Within r2SCAN meta-GGA, Mg2RhIrSn4 [Amm2, No. 38] is found to have a Rh 4d PDOS at EF (states/eV/Rh atom) of 0.32, an Ir 5d PDOS at EF (states/eV/Ir atom) of 0.35, a Sn 5s PDOS at EF (states/eV/Sn atom) of 0.042 and a Sn 5p PDOS at EF (states/eV/Sn atom) of 0.27.

Within r2SCAN meta-GGA, Rb2Co2NpS4 [C2/m, No. 12] is found to have a Co 3d PDOS at EF (states/eV/Co atom) of 0.51, a Np 6d PDOS at EF (states/eV/Np atom) of 0.093, a Np 5f PDOS at EF (states/eV/Np atom) of 0.55 and a S 3p PDOS at EF (states/eV/S atom) of 0.057.

Nb3Mo4 [R-3, No. 148] was studied in r2SCAN meta-GGA, where its Nb 4d PDOS at EF (states/eV/Nb atom) equals 0.36 and its Mo 4d PDOS at EF (states/eV/Mo atom) equals 0.50.

LaCu2As2O4Te2 [C2/m, No. 12] was studied in r2SCAN meta-GGA, where its Te 5s PDOS at EF (states/eV/Te atom) equals 0.009 and its Te 5p PDOS at EF (states/eV/Te atom) equals 0.60.

Within r2SCAN meta-GGA, CoPd5Pt6 [Immm, No. 71] is found to have a Co 3d PDOS at EF (states/eV/Co atom) of 0.82, a Pd 4d PDOS at EF (states/eV/Pd atom) of 1.05 and a Pt 5d PDOS at EF (states/eV/Pt atom) of 1.14.

Within r2SCAN meta-GGA, MgRhZn2 [P4/mmm, No. 123] is found to have a Rh 4d PDOS at EF (states/eV/Rh atom) of 0.68 and a Zn 3d PDOS at EF (states/eV/Zn atom) of 0.016.

Within r2SCAN meta-GGA, Y2MgNi2 [P4/mbm, No. 127] is found to have an Y 4d PDOS at EF (states/eV/Y atom) of 0.95 and a Ni 3d PDOS at EF (states/eV/Ni atom) of 0.40.

Within r2SCAN meta-GGA, Ca2Ir2Sn [Immm, No. 71] is found to have a Ca 3d PDOS at EF (states/eV/Ca atom) of 0.20, an Ir 5d PDOS at EF (states/eV/Ir atom) of 0.41, a Sn 5s PDOS at EF (states/eV/Sn atom) of 0.022 and a Sn 5p PDOS at EF (states/eV/Sn atom) of 0.50.

YTe5 [Cmcm, No. 63] was studied in r2SCAN+rVV10, where its Y 4d PDOS at EF (states/eV/Y atom) equals 0.16, its Te 5s PDOS at EF (states/eV/Te atom) equals 0.008 and its Te 5p PDOS at EF (states/eV/Te atom) equals 0.29.

Within r2SCAN meta-GGA, Zr3PtGa3 [C2/m, No. 12] is found to have a Zr 4d PDOS at EF (states/eV/Zr atom) of 0.79, a Pt 5d PDOS at EF (states/eV/Pt atom) of 0.23, a Ga 4s PDOS at EF (states/eV/Ga atom) of 0.012 and a Ga 4p PDOS at EF (states/eV/Ga atom) of 0.18.

Within r2SCAN meta-GGA, ordered Zr0.5Ti0.5Ag2 [P4/mmm, No. 123] is found to have a Zr 4d PDOS at EF (states/eV/Zr atom) of 0.63, a Ti 3d PDOS at EF (states/eV/Ti atom) of 0.89 and an Ag 4d PDOS at EF (states/eV/Ag atom) of 0.028.

Within r2SCAN meta-GGA, Cr2IrC [P63/mmc, No. 194] is found to have a Cr 3d PDOS at EF (states/eV/Cr atom) of 0.86, an Ir 5d PDOS at EF (states/eV/Ir atom) of 0.62 and a C 2p PDOS at EF (states/eV/C atom) of 0.18.